Simulation summary

compound, space group, case, theory, remark, result
MgO, Fm-3m, "Mn on Mg's site, charge +2, spin 3/2, about Oh symmetry, nucleus: O with 1 Mn at 1.93 Å and 5 Mg at 2.13 to 2.34 Å, 1.93 Å from the atom with the most spin, mean of 6 alike", r²SCAN on HSE06 geometries, in a test radical the isotropic part was over 25% off the all-electron value, a_iso(¹⁷O) -1.89 MHz; ¹⁷O anisotropic hfi parameter (A∥ − a)/2 2.94 MHz
wurtzite Al0.75Sc0.25N with Hf on 2.08% of the cation sites and C on 2.08% of the anion sites, -, "stress-free, one quasi-random Al35Sc12HfCN47 cell, lowest unconstrained path found for polarization reversal in 48 formula units", HSE06 on r²SCAN+rVV10 geometries, not checked against measurements, "energy barrier to polarisation reversal, ΔEb 65.0 meV per formula unit"